Simulation summary

Formula & Space group & Functional & Remark & Enthalpy of formation [eV per atom] \\
\hline
orthorhombic Zr2CB & No. 51 & HSE06 & doubtful: it includes the strain energy of another functional's geometry & -0.64 \\
rhombohedral MgCdZnS3 & No. 160 & LDA & doubtful: it includes the strain energy of another functional's geometry & -1.00 \\
Ag3Ga & Pm-3m & r2SCAN & - & 0.03 \\
orthorhombic Li2SnS3 & No. 44 & PET-MAD-S 1.6 (machine-learned potential) & - & -1.07 \\
Pt8AgAu & P2/m & BEEF-vdW & - & 0.01 \\
rhombohedral Pb2Sn2S3Se & No. 166 & rev-vdW-DF2 & doubtful: it includes the strain energy of another functional's geometry & -0.60 \\
AgIn2AsS2 & I-4m2 & PBEsol & - & -0.33 \\
monoclinic RhPt5 & No. 12 & LDA & doubtful: it includes the strain energy of another functional's geometry & 0.01 \\